DFT results

With dielectric-dependent PBE0, we obtain for a-Si0.9B0.1O1.95 on top of SiGe (remark: a learned potential made the glass; this method failed its lab check) a theoretical E_g of the dielectric of 10.020 eV.
With dielectric-dependent PBE0, we obtain for a-LuO1.29N0.14 on top of GaN (remark: a learned potential made the glass) a theoretical E_g of the dielectric of 4.174 eV.
Calculations on a-Al0.5Hf0.5O1.07N0.46 on top of Si with dielectric-dependent PBE0 (remark: a learned potential made the glass; this method failed its lab check) yield a theoretical E_g of the dielectric of 4.773 eV.
With dielectric-dependent PBE0, we obtain for a-Be0.5Hf0.5O1.29N0.14 on top of 4H-SiC (remark: a learned potential made the glass) a theoretical E_g of the dielectric of 5.746 eV.
Calculations on a-Nb0.6Ta0.4O2.5 on top of Ge with dielectric-dependent PBE0 (remark: a learned potential made the glass; this method failed its lab check) yield a theoretical E_g of the dielectric of 5.055 eV.
With dielectric-dependent PBE0, we obtain for amorphous Ta0.9Zr0.1O1.49N0.64 on GaN (remark: a learned potential made the glass) a theoretical E_g of the dielectric of 3.829 eV.
Calculations on a-Hf0.6Be0.4O1.6 on top of 4H-SiC with dielectric-dependent PBE0 (remark: a learned potential made the glass) yield a theoretical E_g of the dielectric of 6.321 eV.
Calculations on a-Sm0.6Ti0.4O1.7 on top of GaN with dielectric-dependent PBE0 (remark: a learned potential made the glass; 4f levels left out) yield a theoretical E_g of the dielectric of 5.288 eV.
Calculations on a-Si0.9Ge0.1O2 on top of InGaAs2 with dielectric-dependent PBE0 (remark: a learned potential made the glass; this method failed its lab check) yield a theoretical E_g of the dielectric of 9.244 eV.
With dielectric-dependent PBE0, we obtain for amorphous B2O3 on InP (remark: a learned potential made the glass; this method failed its lab check) a theoretical E_g of the dielectric of 10.383 eV.
With dielectric-dependent PBE0, we obtain for a-Si0.6Ho0.4O1.8 on top of MoTe2 monolayer (remark: a learned potential made the glass; this method failed its lab check; 4f levels left out) a theoretical E_g of the dielectric of 7.714 eV.
With dielectric-dependent PBE0, we obtain for a-Nd0.6Hf0.4O1.7 on top of GaN (remark: a learned potential made the glass; 4f levels left out) a theoretical E_g of the dielectric of 5.713 eV.